| formula | space group | case | method | density of states within about 0.2 eV of the Fermi level [states/eV per atom] |
|---|---|---|---|---|
| Ag-Al compound Ag6Al | C2/m, no. 12 | (001) surface plane, slab thickness = 18.8 Å | r2SCAN meta-GGA | 0.274 |